First-principles data

Within r²SCAN+rVV10, a-Al27.4Hf5.1Si3.5La3.1O56.6N4.3 (remark: a learned potential made the glass) is found to have a harmonic heat capacity (100 K) of 0.175 J/(g K), a harmonic heat capacity (150 K) of 0.289 J/(g K), a harmonic heat capacity (200 K) of 0.387 J/(g K), a harmonic heat capacity (250 K) of 0.467 J/(g K), a harmonic heat capacity (300 K) of 0.530 J/(g K) and a harmonic heat capacity (400 K) of 0.617 J/(g K). amorphous Hf67Sc28Al5 oxynitride with 50% N was studied in r²SCAN+rVV10 (remark: a learned potential made the glass), where its harmonic heat capacity (500 K) equals 0.353 J/(g K) and its harmonic heat capacity (600 K) equals 0.365 J/(g K). Within r²SCAN+rVV10, a-Si:H (12.5 at.% H, 2.4 g/cc) (remark: a learned potential made the glass) is found to have a harmonic heat capacity (500 K) of 0.881 J/(g K) and a harmonic heat capacity (600 K) of 0.910 J/(g K). amorphous Si58Nb30Zr7Ti5 oxide was studied in r²SCAN+rVV10 (remark: a learned potential made the glass), where its harmonic heat capacity (500 K) equals 0.740 J/(g K) and its harmonic heat capacity (600 K) equals 0.780 J/(g K). Within r²SCAN+rVV10, a-Si-Y-P-O (cation ratio Si:Y:P = 66:23:11) (remark: a learned potential made the glass) is found to have a harmonic heat capacity (100 K) of 0.243 J/(g K), a harmonic heat capacity (150 K) of 0.371 J/(g K), a harmonic heat capacity (200 K) of 0.474 J/(g K), a harmonic heat capacity (250 K) of 0.559 J/(g K), a harmonic heat capacity (300 K) of 0.629 J/(g K) and a harmonic heat capacity (400 K) of 0.734 J/(g K). a-SiB0.234C0.065 (2.479 g/cc) was studied in r²SCAN+rVV10 (remark: a learned potential made the glass), where its harmonic heat capacity (100 K) equals 0.296 J/(g K), its harmonic heat capacity (150 K) equals 0.472 J/(g K), its harmonic heat capacity (200 K) equals 0.607 J/(g K), its harmonic heat capacity (250 K) equals 0.706 J/(g K), its harmonic heat capacity (300 K) equals 0.777 J/(g K) and its harmonic heat capacity (400 K) equals 0.867 J/(g K). Within r²SCAN+rVV10, a-Al30.2Hf7.8Si5.2O28.4N28.4 (remark: a learned potential made the glass) is found to have a harmonic heat capacity (100 K) of 0.152 J/(g K), a harmonic heat capacity (150 K) of 0.261 J/(g K), a harmonic heat capacity (200 K) of 0.360 J/(g K), a harmonic heat capacity (250 K) of 0.441 J/(g K), a harmonic heat capacity (300 K) of 0.506 J/(g K) and a harmonic heat capacity (400 K) of 0.596 J/(g K). a-SiC0.545N0.727 (2.489 g/cc) was studied in r²SCAN+rVV10 (remark: a learned potential made the glass), where its harmonic heat capacity (500 K) equals 1.01 J/(g K) and its harmonic heat capacity (600 K) equals 1.07 J/(g K). Fe-P-B metallic glass (19 at.% P and 8 at.% B, balance Fe) was studied in DFT-r2SCAN (remark: a learned potential made the glass), where its harmonic heat capacity (500 K) equals 0.500 J/(g K) and its harmonic heat capacity (600 K) equals 0.507 J/(g K). a-Bi-Ba-O (cation ratio Bi:Ba = 64:36) was studied in r²SCAN+rVV10 (remark: a learned potential made the glass), where its harmonic heat capacity (100 K) equals 0.148 J/(g K), its harmonic heat capacity (150 K) equals 0.187 J/(g K), its harmonic heat capacity (200 K) equals 0.214 J/(g K), its harmonic heat capacity (250 K) equals 0.233 J/(g K), its harmonic heat capacity (300 K) equals 0.245 J/(g K) and its harmonic heat capacity (400 K) equals 0.259 J/(g K). Within r²SCAN+rVV10, a-S-Ge-Sb (35 at.% Ge and 25 at.% Sb, balance S) (remark: a learned potential made the glass) is found to have a harmonic heat capacity (100 K) of 0.224 J/(g K), a harmonic heat capacity (150 K) of 0.279 J/(g K), a harmonic heat capacity (200 K) of 0.309 J/(g K), a harmonic heat capacity (250 K) of 0.326 J/(g K), a harmonic heat capacity (300 K) of 0.336 J/(g K) and a harmonic heat capacity (400 K) of 0.347 J/(g K). amorphous Ge30Te43Se27 was studied in r²SCAN+rVV10 (remark: a learned potential made the glass), where its harmonic heat capacity (100 K) equals 0.190 J/(g K), its harmonic heat capacity (150 K) equals 0.219 J/(g K), its harmonic heat capacity (200 K) equals 0.233 J/(g K), its harmonic heat capacity (250 K) equals 0.240 J/(g K), its harmonic heat capacity (300 K) equals 0.244 J/(g K) and its harmonic heat capacity (400 K) equals 0.249 J/(g K). Within r²SCAN+rVV10, a-Al23.3Hf18.3O32.1N26.3 (remark: a learned potential made the glass) is found to have a harmonic heat capacity (100 K) of 0.129 J/(g K), a harmonic heat capacity (150 K) of 0.204 J/(g K), a harmonic heat capacity (200 K) of 0.269 J/(g K), a harmonic heat capacity (250 K) of 0.321 J/(g K), a harmonic heat capacity (300 K) of 0.361 J/(g K) and a harmonic heat capacity (400 K) of 0.416 J/(g K). a-Si-B-Al-O (cation ratio Si:B:Al = 36:35:29) was studied in r²SCAN+rVV10 (remark: a learned potential made the glass), where its harmonic heat capacity (100 K) equals 0.285 J/(g K), its harmonic heat capacity (150 K) equals 0.444 J/(g K), its harmonic heat capacity (200 K) equals 0.581 J/(g K), its harmonic heat capacity (250 K) equals 0.697 J/(g K), its harmonic heat capacity (300 K) equals 0.796 J/(g K) and its harmonic heat capacity (400 K) equals 0.949 J/(g K). Within r²SCAN+rVV10, a-SiB2.792N0.375 (2.292 g/cc) (remark: a learned potential made the glass) is found to have a harmonic heat capacity (100 K) of 0.235 J/(g K), a harmonic heat capacity (150 K) of 0.447 J/(g K), a harmonic heat capacity (200 K) of 0.647 J/(g K), a harmonic heat capacity (250 K) of 0.820 J/(g K), a harmonic heat capacity (300 K) of 0.962 J/(g K) and a harmonic heat capacity (400 K) of 1.17 J/(g K). a-Y16.4Hf16La9.7O31.9N26.1 was studied in r²SCAN+rVV10 (remark: a learned potential made the glass), where its harmonic heat capacity (500 K) equals 0.350 J/(g K) and its harmonic heat capacity (600 K) equals 0.359 J/(g K).